transition-state theory on HSE06-D3(BJ)//r2SCAN+rVV10 with a ωB97M-V cluster correction run on (2×1) Si(100) with one hydrogen atom chemisorbed on each atom of the surface dimers, etch step (*Si)2(*SiH)Si• + C2F6(g) → (*Si)2(*SiH)SiF + CF3(CF2)(g) (the dangling bond taking F from C2F6), 1.18 nm² cell (remark: r2SCAN+rVV10 missed its lab check on barriers; semilocal DFT tends to lower or remove radicals' barriers) finished: log10 of the rate of crossing the barrier in s⁻¹ (from the gas at 1 Torr, per free site, 25 °C) = -19.7, log10 of the rate of crossing the barrier in s⁻¹ (from the gas at 1 Torr, per free site, 250 °C) = -10.2, log10 of the rate of crossing the barrier in s⁻¹ (from the gas at 1 Torr, per free site, 600 °C) = -4.9, log10 of the rate constant of crossing the barrier in s⁻¹ (from the adsorbed state, 25 °C) = -10.8, log10 of the rate constant of crossing the barrier in s⁻¹ (from the adsorbed state, 250 °C) = -0.4
PBEsol ΔSCF on r2SCAN+rVV10 geometries run on bare m-HfO2(-111) surface, Cl atom (bonded to Mo; 2.4 Å above the adsorbate-free surface's top heavy atom) of intact adsorbed MoOCl4, coverage 0.76 per nm² (remark: not checked against measurements) finished: core-level Cl 2p3/2 binding-energy shift (relative to Cl bonded to Mo in gaseous MoOCl4) = -1.55 eV
CCSD(T)//ωB97X-D3(BJ) run on the gas-phase dissociative electron attachment e⁻ + WCl3Br2 → WCl2Br2 + Cl⁻ (remark: not checked against measurements; some of this molecule's thresholds have a large triples correction) finished: thermochemical threshold energy at 0 K = -0.84 eV
binary-encounter-Bethe (BEB) theory on G0W0 levels//ωB97X-D3(BJ) run on gaseous NBr, name: nitrogen monobromide (remark: not checked against measurements) finished: electron energy at the peak of the ionization cross section = 72 eV